DFT results

* V_O near the m-HfO2(001)/a-SiO2 interface, site in the amorphous SiO2 film, 3.5 Å off interface 2, CN = 2 (Si): DFT-HSE06 (remark: one site in one model; shallow levels aren't counted; includes a wider rearrangement of the stack) stable charge with the Fermi level at the VBM of monoclinic HfO2 2 e, stable charge with the Fermi level at the CBM of monoclinic HfO2 0.00 e